DFT results

| compound | space group | system | theory | remark | result |
|---|---|---|---|---|---|
| TaW3C2N2 | Pmm2, no. 25 | +2% biaxial strain in the (001) plane | DFT (PBE) | - | density of states within about 0.2 eV of the Fermi energy 0.226 states/eV per atom |
| TbLaTe6 | - | sheet, +0.8% biaxial strain in its plane | DFT (PBEsol) | - | density of states within about 0.2 eV of the Fermi energy 0.965 states/eV per atom; spin polarisation near the Fermi level -71.97 %; highest spin moment of any atom 5.874 μ_B; elastic strain energy 1.862 meV/atom; average in-plane stress (tensile positive) 1.478 N/m |
| TaAlF5 | Immm | +4.5% biaxial strain in the (001) plane | PBE+D3(BJ) | - | density of states within about 0.2 eV of the Fermi energy 0.999 states/eV per atom; elastic strain energy 19.89 meV/atom; average of the two in-plane principal stresses (tension taken as positive) 4.708 GPa |
| Ba2TiNbO6 | P4/mmm, no. 123 | on the lattice of Pb2TiNbO6 | DFT (PBEsol) | - | density of states within about 0.2 eV of the Fermi energy 0.194 states/eV per atom |
| ordered Hf0.6Zr0.2Ti0.2N | Imm2, no. 44 | +6.75% shear strain between [010] and [100] | DFT (LDA) | - | density of states within about 0.2 eV of the Fermi energy 0.342 states/eV per atom |
| MoWO5 | I4mm | at 20 GPa | DFT (PBEsol) | - | density of states within about 0.2 eV of the Fermi energy 0.470 states/eV per atom |
| MnP-type NiSi | - | -1.6% biaxial strain in the (001) plane | DFT (PBEsol) | - | density of states within about 0.2 eV of the Fermi energy 0.279 states/eV per atom; elastic strain energy 6.457 meV/atom; average of the two in-plane principal stresses (tension taken as positive) -5.346 GPa |
| ordered Hf0.25Zr0.5Ti0.25N | P2/m, no. 10 | +3.6% biaxial strain in the (001) plane | DFT (PBEsol) | - | density of states within about 0.2 eV of the Fermi energy 0.370 states/eV per atom; elastic strain energy 38.79 meV/atom; average of the two in-plane principal stresses (tension taken as positive) 15.49 GPa |
| Mo2Ni | P-3m1, no. 164 | on the lattice of Ru2Ni | DFT (r2SCAN) | - | density of states within about 0.2 eV of the Fermi energy 0.898 states/eV per atom; average Fermi velocity 4.081 10⁵ m/s |
| LiMg2 | P63/mmc | +2% uniaxial strain along [0001] | DFT (r2SCAN) | doubtful | density of states within about 0.2 eV of the Fermi energy 0.366 states/eV per atom |
| Ge2Ga2Te5 | P-3m1, no. 164 | - | rev-vdW-DF2 | - | density of states within about 0.2 eV of the Fermi energy 0.383 states/eV per atom |
| K2TlIn | F-43m, no. 216 | - | DFT (PBE) | - | density of states within about 0.2 eV of the Fermi energy 0.257 states/eV per atom; average Fermi velocity 5.459 10⁵ m/s; arithmetic mean of the Voigt and Reuss shear moduli 5.81 GPa; Young's modulus E in the Hill approximation 15.29 GPa; C11 21.10 GPa; C12 10.10 GPa |
| α-Hf | - | - | DFT (PBE) | - | density of states within about 0.2 eV of the Fermi energy 0.791 states/eV per atom; average Fermi velocity 4.003 10⁵ m/s |
| ZrVSi | P4/nmm, no. 129 | - | DFT (PBE) | - | density of states within about 0.2 eV of the Fermi energy 0.499 states/eV per atom |
| CuSnO2 | - | 2D sheet | DFT (PBEsol) | doubtful | density of states within about 0.2 eV of the Fermi energy 0.239 states/eV per atom |
| Ba2TaRuO6 | P4/mmm, no. 123 | -1% uniaxial strain along [100] | DFT (PBEsol) | - | density of states within about 0.2 eV of the Fermi energy 0.353 states/eV per atom; spin polarisation near the Fermi level -14.39 %; highest spin moment of any atom 0.407 μ_B; elastic strain energy 1.271 meV/atom; applied uniaxial stress (σ > 0 for tension) -2.866 GPa |
| CsCl-type HfOs | - | - | DFT (PBEsol) | - | density of states within about 0.2 eV of the Fermi energy 0.178 states/eV per atom; orientationally averaged unscreened plasma frequency 4.529 eV; direction-averaged ρλ 22.30 10⁻¹⁶ Ω m² |
| WSi2 | Fm-3m | - | DFT (LDA) | - | density of states within about 0.2 eV of the Fermi energy 0.779 states/eV per atom |
| FeRu | Pm-3m, no. 221 | - | revPBE | - | density of states within about 0.2 eV of the Fermi energy 1.517 states/eV per atom; average Fermi velocity 3.121 10⁵ m/s; spin polarisation near the Fermi level 13.11 %; C11 260.3 GPa; highest spin moment of any atom 2.859 μ_B |
| full-Heusler CrRu2Al | Fm-3m | - | DFT (LDA) | not the ground state | density of states within about 0.2 eV of the Fermi energy 0.790 states/eV per atom; average Fermi velocity 1.985 10⁵ m/s; spin polarisation near the Fermi level 75.82 %; highest spin moment of any atom 0.975 μ_B |
| PtGeNi2Si4 | Pm, no. 6 | on the lattice of PtPdNi2Si4 | DFT (PBE) | - | density of states within about 0.2 eV of the Fermi energy 0.442 states/eV per atom |
| InSe | F-43m, no. 216 | - | WC | - | density of states within about 0.2 eV of the Fermi energy 0.593 states/eV per atom; average Fermi velocity 4.810 10⁵ m/s |
| PtPdNi2 | C2/m, no. 12 | -1% uniaxial strain along [100] | DFT (PBEsol) | - | density of states within about 0.2 eV of the Fermi energy 1.482 states/eV per atom; average Fermi velocity 2.580 10⁵ m/s; spin polarisation near the Fermi level -67.12 %; highest spin moment of any atom 0.776 μ_B; elastic strain energy 1.200 meV/atom; applied uniaxial stress (σ > 0 for tension) -3.095 GPa |
| ZrTi2V2N5 | Immm, no. 71 | +1% biaxial strain in the (001) plane, other dimensions held | DFT (PBE) | - | density of states within about 0.2 eV of the Fermi energy 0.633 states/eV per atom; elastic strain energy 3.755 meV/atom; average of the two in-plane principal stresses (tension taken as positive) 6.166 GPa |